{"formula": "triclinic C₁₆H₂₂S₈", "sg": "P1̄", "xc": "rVV10", "remark": "without LO-TO splitting", "highest zone-center phonon frequency [cm-1]": 3052}
{"formula": "tetragonal NbV₄Rh₅", "sg": "P4/mmm", "case": "uniaxial strain ε = +1.2% along [100]", "xc": "MACE-MPA-0 (machine-learned potential)", "volume [Å³/atom]": 14}
{"formula": "PtZn", "sg": "Pmmn", "xc": "HSE", "computed band gap [eV]": 0.0}
{"formula": "tetragonal Sc₃Ni₂Cd", "sg": "P4/mmm", "xc": "r²SCAN", "Poisson's ratio (Hill average)": 0.330, "longitudinal speed of sound in a polycrystal [km/s]": 4.983, "transverse speed of sound in a polycrystal [km/s]": 2.511, "elastic Debye temperature [K]": 322.0}
{"formula": "calcite-type FeBO3", "sg": "R-3c", "case": "+2% uniaxial strain along [0001], other dimensions held", "xc": "r2SCAN+rVV10", "largest spin moment on one atom [μB]": 4.115, "observed": "unstrained FeBO3 (R-3c): ordered moment 4.7 μB (for Fe, 77 K)"}
{"formula": "tetragonal PdNi₂In", "sg": "P4/mmm", "case": "(001) in-plane biaxial strain of +2%", "xc": "r2SCAN-L", "computed band gap [eV]": 0.0}
{"formula": "orthorhombic FePtB₂", "sg": "Amm2", "xc": "LDA", "net magnetic moment [μB/atom]": 0.2}
{"formula": "orthorhombic Pb₃CdSe₄", "sg": "Amm2", "xc": "M08-SO", "remark": "doubtful", "extinction coefficient at 589 nm": 0.000}
{"formula": "trigonal TaTi₃Bi₂P₂", "sg": "P3m1", "xc": "LDA", "formation energy [eV/atom]": -0.7}
{"formula": "rhombohedral Sc₄AgNi₂Li", "sg": "R3̄m", "xc": "PET-OMat-S (machine-learned potential)", "formation energy [eV/atom]": -0.3}
{"formula": "monoclinic Mn₂HfZr₂S₈", "sg": "C2/m", "xc": "LDA", "remark": "doubtful: it includes the strain energy of another functional's geometry", "formation energy [eV/atom]": -1.2}
{"formula": "tetragonal Ni₄Au₃", "sg": "I4/mmm", "xc": "PET-OMat-S (machine-learned potential)", "volume [Å³/atom]": 14}
{"formula": "rhombohedral Y₃Sc₃Ga₂N₈", "sg": "R3m", "xc": "HSE", "computed smallest direct gap [eV]": 1.958}
{"formula": "C4H4I2", "sg": "P-1", "xc": "r2SCAN+D3(BJ)", "formation energy [eV/atom]": 0.1}
{"formula": "rhombohedral Ti₂IrGa₃", "sg": "R3̄m", "case": "using the Hf₂IrGa₃ cell parameters", "xc": "HSE", "computed band gap [eV]": 0.0}
{"formula": "KSrSb", "sg": "P4/nmm", "xc": "HSE", "mean electron effective mass [m_e]": 0.23}
{"formula": "tetragonal Pr₂Hf₂O₅S₂", "sg": "I4/mmm", "xc": "HSE", "net magnetic moment [μB/atom]": 0.4}
{"formula": "tetragonal CaRuO₄", "sg": "I4₁/amd", "xc": "SevenNet-l3i5 (machine-learned potential)", "volume [Å³/atom]": 16}
{"formula": "Mn2Pd3", "sg": "I4/mmm", "case": "spins up-up-down", "xc": "GGA-PBEsol", "net magnetic moment [μB/atom]": 0.6}
{"formula": "Au2In3Sb2", "sg": "Fmm2", "xc": "GGA-PBEsol", "formation energy [eV/atom]": 0.0}
{"formula": "cubic Sr₂CoTaO₆", "sg": "Fm3̄m", "xc": "HSE12", "computed band gap [eV]": 4.4}
{"formula": "tetragonal Ti₄Ru₅Al", "sg": "P4/mmm", "xc": "SG4", "density of states within about 0.2 eV of the Fermi level [states/eV per atom]": 0.252}
{"formula": "orthorhombic LuZr₄In", "sg": "Cmmm", "xc": "r²SCAN", "density of states within about 0.2 eV of the Fermi level [states/eV per atom]": 1.003}
{"formula": "monoclinic C₄H₄N₆Te₅", "sg": "P2₁/c", "xc": "r2SCAN+D4", "hole mass (harmonic mean over directions) [m_e]": 2.244}
{"formula": "tetragonal CrCoPd₆", "sg": "P4/mmm", "xc": "PET-OMat-S (machine-learned potential)", "remark": "not the ground state", "shear modulus (Hill average) [GPa]": 65.49, "Young's modulus (Hill average) [GPa]": 164.5, "elastic constant C11 [GPa]": 223.8, "elastic constant C12 [GPa]": 26.52, "elastic constant C13 [GPa]": 85.69, "elastic constant C33 [GPa]": 167.5}
{"formula": "RbInBiH", "sg": "P3m1", "xc": "TASK", "mean electron effective mass [m_e]": 0.06}
{"formula": "Sc5SeO4", "sg": "R-3m", "xc": "r2SCAN+D3(BJ)-ATM", "formation energy [eV/atom]": -2.8}
{"formula": "tetragonal MnFe₄Co₂Pt", "sg": "I4/mmm", "xc": "PBEsol+DMFT", "computed band gap [eV]": 0.0}
{"formula": "Sc4SnSe3", "sg": "Cmmm", "case": "-1.5% biaxial strain in the (010) plane", "xc": "r²SCAN", "longest distance from Sc to its first shell of neighbours [Å]": 2.825, "strain normal to the (010) plane [%]": 0.444}
{"formula": "monoclinic LuTaSe₄", "sg": "P2/c", "case": "+3.6% [001]/[010] shear strain", "xc": "r²SCAN", "hole mass (harmonic mean over directions) [m_e]": 0.355, "energy relative to the unstrained cell [meV/atom]": 2.471, "shear stress [GPa]": 0.897}
{"formula": "Ga4AlInN6", "sg": "Cmmm", "case": "-0.8% uniaxial strain along [001]", "xc": "r²SCAN", "energy relative to the unstrained cell [meV/atom]": 0.488, "uniaxial stress, positive in tension [GPa]": -2.014}
{"formula": "CsMnVF6", "sg": "P312", "xc": "GGA-PBEsol", "volume [Å³/atom]": 18}